harmonic transition-state theory on RPBE//rev-vdW-DF2 gives SiClCH₂CHCH₂* → CH₂CHCH₂* + SiCl* on the Ni/Si-terminated NiSi(010) surface (b < a < c) a 200 °C forward rate constant, log10(k/s⁻¹) of 3.3, a 300 °C forward rate constant, log10(k/s⁻¹) of 5.0, a 400 °C forward rate constant, log10(k/s⁻¹) of 6.3 and a log10 of the reverse rate coefficient in s⁻¹ per surface site at 300 °C, for unit coverages of the reacting species of 3.6.
r2SCAN+rVV10//rev-vdW-DF2 gives the reaction Ru(Me-amd)2(CO)2* + H* → Ru(Me-amd)(CO)2* + HMe-amd* on Ru(0001) precovered with 10.1 H per nm² (1.59 nm² cell, HMe-amd: N,N'-dimethylacetamidine, Me-amd: N,N'-dimethylacetamidinate) (remark: the same calculation in rev-vdW-DF2 missed its lab check on clean surfaces' barriers; the search may have missed a lower arrangement of the layer; the barrier may be too low, as DFT didn't follow the whole path) a transition-state energy relative to the separately adsorbed reactants of 1.57 eV.
harmonic transition-state theory on RPBE//rev-vdW-DF2 gives the elementary step Mo(C₆H₆)(CO)₃* → Mo(CO)₃* + C₆H₆* over Mo(110) in the presence of 9.1 preadsorbed NH species per nm² (surface cell area 1.75 nm²) (remark: the layer rearranges into a lower form than its reference; counts from the reactant's rearranged layer; the top may be too high, as its layer is in a higher form than the reactant's; only an estimate, as no saddle converged; may be too fast, as any rise to the separated fragments isn't counted) a 200 °C forward rate constant, log10(k/s⁻¹) of -4.7, a 300 °C forward rate constant, log10(k/s⁻¹) of -1.3 and a 400 °C forward rate constant, log10(k/s⁻¹) of 1.1.
PBEsol on r2SCAN+rVV10 geometries gives a freestanding Hf<sub>0.5</sub>Zr<sub>0.5</sub>O<sub>2</sub> membrane with (100) faces and 6 cation layers, derived from the antipolar orthorhombic Pbca polymorph (indexed on a 10.0 × 5.2 × 5.1 Å cell, Hf and Zr in alternate planes, with 1 HF taken up on each face per 27 Å² cell) (remark: not checked against measurements; the bare film is only metastable) an adsorption energy per HF relative to the bare film (negative if favorable) of -2.214 eV.
DD-RSH-CAM predicts that Nb incorporated on the Zn sublattice in ordered Mg<sub>0.125</sub>Zn<sub>0.875</sub>Se (space group No. 216) (an ordered alloy, on the 4b site with 4 Se neighbours at a mean 2.47 Å) has a d<sub>NN</sub>(Nb–Se) at q = 0 of 2.58 Å and an off-center distance of the Nb dopant, charge state 0 of 0.21 Å.
rev-vdW-DF2 predicts that the band of the C-H stretch of CH bonded to two C (4 modes per cell) at the reacting site after the step Si-H* + CoCp2 → Si-C5H5* + CoH(C5H5) on Si(100)-(2×1), with one H on each dimer atom (1.2 nm² cell) (remark: not checked against measurements; the product may have lower forms) has an IR intensity per cell with the field normal to the surface of 1.3 km/mol.
ωB97M-V/SMD//B3LYP-D4 predicts that the second transition state in the aqueous oxidation of the Si-H bond of SiH2(NH2)-H (a cluster model of hydrogen-rich nitride or polysilazane) by peracetic acid (3 further explicit waters, etchant at 1 mol/L, multistep oxidation; at this point: H-O forms, Si-H breaks and O-O breaks) has a bond order (Wiberg) of the Si–H linkage to the departing fragment of 0.59, an IAO atomic charge at the Si centre of 1.06 e and a leaving-hydrogen IAO charge of -0.15 e.
r2SCAN on r2SCAN+rVV10 geometries predicts that C2/m β-Ga<sub>2</sub>O<sub>3</sub> as a free-standing (100) film of 6 cation layers (indexed on a 12.2 × 3.0 × 5.8 Å cell, 2×1 cell, with 5 H2O taken up on each face per 35 Å² cell) (remark: not checked against measurements; some molecules are loosely bound and turn easily; sensitive to the arrangement of H) has an abs. face-to-face vacuum-level offset of 0.06 eV.
DD-PBE0 on HSE06 geometries predicts that Pt incorporated on the Si sublattice in 4H-SiC (4H polytype, charge -1, spin 3/2, on the hexagonal site of Si, about C3v symmetry, nucleus: Pt with 4 C at 2.07 to 2.09 Å, part of the defect and with the most spin) (remark: transition-metal guests' couplings missed their lab check; the orbital term is left out, and may be large) has a ¹⁹⁵Pt dipolar hyperfine constant A<sub>dip</sub> (A<sub>∥</sub> = A<sub>iso</sub> + 2A_dip) of -6.51 MHz.
r2SCAN+rVV10 gives a substrate-free film of 3 cation layers cut parallel to (001) from crystalline SnO<sub>2</sub> of the α-PbO<sub>2</sub> structure type (Pbcn) (indexed on a 4.7 × 5.7 × 5.2 Å cell, bare) (remark: not checked against measurements) an avg. bond length of surface O (CN = 2) of 1.99 Å, an average Bader charge on surface O atoms bonded to 2 cations of -1.19 e, an avg. bond length of surface O (CN = 3) of 2.13 Å and an average Bader charge on surface O atoms bonded to 3 cations of -1.27 e.
r2SCAN+rVV10 predicts that (Mg, W) co-doped layered hexagonal GaN with 25% Mg and 8.33% W on the cation sites, layers held flat (stress-free, one quasi-random Ga32Mg12W4N48 cell) (remark: not checked against measurements) has an energy difference from the wurtzite phase, E − E<sub>wurtzite</sub> of 257.8 meV per formula unit.
r2SCAN+rVV10 gives the reaction Si-O + H2S → Si-SH + H-O of one molecule with one Si-O bond in borophosphosilicate glass (BPSG) with 3 B and 2 P atoms per 14 Si atoms (Si<sub>28</sub>B<sub>6</sub>P<sub>4</sub>O<sub>75</sub> cell) (at one 1.62 Å bond picked as typical, with the attacked Si bonded to 4 O, and the leaving O to 2 Si at an angle of 136° to the bond, at the transition state) (remark: the glass is a bond-switching model) a net charge on the attacked Si by Bader partitioning of 3.16 e, a Bader charge of the leaving oxygen of -1.50 e, a net atomic charge of the molecule's S from Bader analysis of -0.70 e and a transferred-H Bader charge of 0.42 e.
harmonic transition-state theory on rev-vdW-DF2 gives the reaction Ru(acac)3* → Ru(CH3C(O)CC(CH3)O)(acac)2* + H* on Al-terminated RuAl(100) precovered with 11.2 H per nm² (1.61 nm² cell, acac: acetylacetonate) (remark: this method missed its lab check on clean surfaces' barriers; the barrier may be far too high, as the path may not begin at the reactant's lowest pose; any barrier to entering the layer is left out; may be too fast, as any rise to the separated fragments isn't counted) a log10 of the reactive sticking probability at 300 °C, assuming no blocking by the layer of 0.0.
r2SCAN+rVV10 predicts that a surface O atom (bonded to H and Hf, and to Ga of the adsorbate; accepting an H bond from O; 0.3 Å below the adsorbate-free surface's top heavy atom) beside the adsorbed product of the step O-H* + GaMe3 → O-GaMe2* + CH4 on hydroxylated monoclinic HfO2(-111), with 2.3 terminal OH, 2.3 bridging OH and 2.3 H2O per nm² (coverage 0.76 per nm²) (remark: the product may have lower forms) has a bond length d(O-H) of 0.96 Å, a bond length d(O-Hf) of 2.17 Å, a distance from surface O to the bonded Ga atom of the adsorbate of 1.99 Å and a H···A hydrogen-bond length (accepted from O) of 2.18 Å.
RPBE-D3//r2SCAN+rVV10 gives WF<sub>6</sub> adsorbate on a bare diamond(100) slab, symmetric (2×1) dimer reconstruction (coverage 0.99 per nm², reacted: split into WF4 (on C) and 2 × F (on C), 2 W-F bonds opened) (remark: the same calculation in r2SCAN+rVV10 missed its lab check; other products may be lower) an energy of reactive adsorption from the gas phase, negative for exothermic adsorption of -1.71 eV.
HSE06 on r2SCAN geometries predicts that an O atom (bonded to 2 In and 1 Ga; to 1 In and 1 Ga without the defect; 3.63 Å from the defect) at an O vacancy (charge 0; the missing O was bonded to 4 In; nearest metals In at 1.8 Å, In at 1.9 Å, In at 2.3 Å, In at 2.8 Å and Zn at 3.8 Å) in amorphous In-Ga-Zn oxide (In:Ga:Zn = 3:1:1) (remark: such values missed their lab check; a learned potential made the glass; the structure isn't a minimum in HSE06; includes a lasting rearrangement of the glass) has a ¹⁷O quadrupole coupling constant (C_Q) of 5.31 MHz.
PBEsol ΔSCF on r2SCAN+rVV10 geometries predicts that a surface Ti atom (bonded to 5 N, and to Cl of the adsorbate; 0.1 Å below the adsorbate-free surface's top heavy atom; one of 2 alike) beside intact adsorbed SiMe2Cl2 on bare TiN(100) (coverage 0.86 per nm²) (remark: its lab check passed, but had no case like this; partly dissociated, with a bond stretched by over 18%; at best metastable, as a reacted form is lower) has an E<sub>B</sub>(Ti 2p3/2) − E<sub>B</sub>(substrate Ti 2p3/2) of 0.05 eV.
r2SCAN on HSE06 geometries gives a defect pair of Y incorporated on the Ge sublattice and Y incorporated on the Ge sublattice in alpha-quartz GeO<sub>2</sub> (charge -1, spin 1/2, about C1 symmetry) (remark: this charge is never the stable one) a spin population summed over all Ge atoms of -0.02 electrons, a spin population summed over all O atoms of 1.02 electrons and a spin population summed over all Y atoms of 0.00 electrons.
HSE06 ΔSCF on r2SCAN+rVV10 geometries predicts that a Cl atom (bonded to Si, and to Zr of the surface; accepting an H bond from O) of intact adsorbed SiH2Cl2 on hydroxylated m-ZrO<sub>2</sub>(-111) at a bridging OH coverage of 4.5 nm⁻² (coverage 0.75 per nm²) (remark: its lab check passed, but had no case like this; at best metastable, as a reacted form is lower; a bond of the surface opens) has a Cl 2p3/2 BE (vs. E<sub>vac</sub> of the adsorbate-free surface, one-point calibration to experiment) of 203.09 eV.
RPBE//rev-vdW-DF2 predicts that Al(dmap)(CH3)2 adsorbed on Al-terminated θ-CuAl2(001) precovered with 3.3 dmap per nm² (1.83 nm² cell, dmap: 1-dimethylamino-2-propoxide) (remark: the same calculation in rev-vdW-DF2 missed its lab check on clean surfaces; it binds differently on the clean surface) has a coverage-induced change in adsorption energy from the clean surface (positive if weaker) of 0.64 eV.
ωB97M-V/C-PCM//B3LYP-D4 gives the aqueous cleavage of the Ge-H bond of Ge(GeH3)(SiH3)2-H (a cluster model of SiGe) by F⁻ (3 further explicit waters, etchant at 1 mol/L, direct path with no adduct) (remark: this method missed its lab check; the change with temperature is unreliable; ωB97M-V's barriers for Ge and SiGe are far above those from measured etch rates) a decadic logarithm of the Eyring–Polanyi rate per bond in s⁻¹ at 80 °C with etchant at 1 mol dm⁻³ of -17.5.
HSE06 ΔSCF gives a Ga atom (bonded to 1 H at 1.89 Å and 3 As at 2.40 to 2.41 Å; bonded to the added H; 6.7 Å into the Al0.25Ga0.75As from the interface) at interstitial H (charge +1; 5.6 Å into the Al0.25Ga0.75As from the interface) in a stack of coherently strained Al<sub>0.25</sub>Ga<sub>0.75</sub>As on GaAs(001) (remark: atoms' shifts narrowly missed their lab check; one small model of the interface; the alloy is an ordered stand-in; includes this model's interface dipole) a ΔE<sub>B</sub>(Ga 2p) with respect to the mean E<sub>B</sub> inside the GaAs without the defect of 0.85 eV.
DFT (r2SCAN) gives interstitial P in TiSi2 (space group Fddd) (another low site, P takes a site of Si and pushes that atom out, P next to 5 Ti and 6 Si, host Si displaced off the lattice sites, 0.00 Å from the nearest ideal Si site) a closest P-Ti contact of 2.51 Å and a closest P-Si contact of 2.53 Å.
r2SCAN molecular dynamics gives one impact of a neutral 25 eV He atom on bare W(100) (incident along the normal, on a line that passes 0.93 Å from W at the top and 1.44 Å from W 1.5 Å below the top, slab at 0 K, depths below the host's highest atom, negative above it) (remark: one trajectory, not a mean) a projectile KE after 415.6 fs of 0.32 eV.
LAK on r2SCAN geometries gives an O atom (bonded to 1 In, 2 Ga and 1 Zn at 1.85 to 2.21 Å) in amorphous In-Ga-Zn-O (In:Ga:Zn = 1:4:1) (defect-free, quenched sample 5) (remark: such values missed their lab check; a learned potential made the glass) a ¹⁷O quadrupole coupling constant (C_Q) of 2.58 MHz.
rev-vdW-DF2 predicts that the loss of one Cl atom from adsorbed BHCl<sub>2</sub> to the Rh(100) surface, leaving BHCl* and Cl* (remark: further bonds break past the saddle) has a r(Cl···B) of the scissile bond in the transition structure of 2.20 Å, an imaginary frequency of the transition state (magnitude, rigid slab) of 158 cm⁻¹, a transition-state net Bader charge of the adsorbate of -0.24 e and a ΔZPE‡ (forward) of -0.02 eV.
HSE06-D3(BJ)//r2SCAN+rVV10 gives the etch step H(g) → H (on its neighbour Si), with the surface's Ge-Si parted (the first reaction of H• near the Ge-Si back bond of (*Si)2(*SiF)GeF) on Si0.5Ge0.5(100)-(2×1), with one F on each dimer atom (near the site: one Si atom starts bonded to Si at 2.35, Ge at 2.39, Ge at 2.40, Ge at 2.40 Å, 1.22 nm² cell) (remark: not checked against measurements; one random arrangement of the alloy) a reaction energy ΔE<sub>r</sub> from the isolated reactants to the product of -1.10 eV.
RPBE predicts that CaO (space group No. 225) (in tension along [110], other stresses relaxed) (remark: past the first instability in r2SCAN) has a tensile Cauchy stress σ at a strain of 17.5% of 17.1 GPa, a tensile Cauchy stress σ at a strain of 20% of 18.0 GPa, a tensile Cauchy stress σ at a strain of 22.5% of 18.5 GPa, a tensile Cauchy stress σ at a strain of 25% of 18.7 GPa, a tensile Cauchy stress σ at a strain of 27.5% of 18.8 GPa and a tensile Cauchy stress σ at a strain of 30% of 18.6 GPa.
rev-vdW-DF2 predicts that the reaction Co(tmeda)Cl2* → Co(CH3N(CH2)CH2CH2N(CH3)CH3)Cl2* + H* on Co/Si-terminated CoSi(100) precovered with 3.8 I per nm² (1.56 nm² cell, tmeda: tetramethylethylenediamine) (remark: the search may have missed a lower arrangement of the layer) has a r(C···H) of the scissile bond in the transition structure of 1.60 Å, an imaginary frequency of the transition state (magnitude, rigid slab) of 737 cm⁻¹, a transition-state net Bader charge of the adsorbate of -0.35 e and a ΔZPE‡ (forward) of -0.13 eV.
ωB97X-D3(BJ) gives the product complex of the gas-phase protolysis Ni(CH2CHCH2)Cp + (CH3)3CNH2 → Ni((CH3)3CNH)Cp + CH3CHCH2 (singlet) a ΔS with respect to the free reactants at 298 K and 1 bar of -182.2 J/(mol K) and a total Hirshfeld charge of the reactant 1 fragment of 0.17 e.
hybrid DFT (HSE06) predicts that B on N's site next to B on N's site in h-BN (space group P63/mmc) (at the measured lattice, charge +1, spin 1/2, about Cs symmetry) has a spin population summed over all B atoms of 0.66 electrons and a spin population summed over all N atoms of 0.34 electrons.
DFT-PBEsol predicts that O in bcc Ta (lattice diffusion) (remark: the same calculation in r2SCAN missed its lab check) has a relative stability of substitutional O (energy above the lowest-energy O state there) of 2.11 eV and an E(O_i) − E(most stable O state there) of 0.00 eV.